DFT results

## Mg-doped polar orthorhombic Hf₀.₅Zr₀.₅O₂ (Pca2₁) with Mg on 3.12% of cation sites and charge-compensating vacancies on 1.56% of O sites, +1% biaxial strain relative to the polar phase's (111) plane, lowest-energy orientation for this phase, one Zr₁₆Hf₁₅MgO₆₃ SQS cell
r²SCAN+rVV10 results
cell volume per cation: 33.91 Å^3
mean in-plane stress (tensile positive): 3.8 GPa

## clean TiN(100), C atom (bonded to H, 2 C and Zr; one of 5 alike) of intact adsorbed ZrCp(NMe2)3, surface coverage 0.86 nm⁻²
PBEsol ΔSCF on r²SCAN+rVV10 geometries results
remark: not checked against measurements; the hole is probably overscreened in this small cell; a charge-transfer final state, so the main line may lie higher
core-level C 1s binding-energy shift (relative to C bonded to H, 2 C and Zr in gaseous ZrCp(NMe2)3, after adding the adsorbate-free surface's work function): -1.60 eV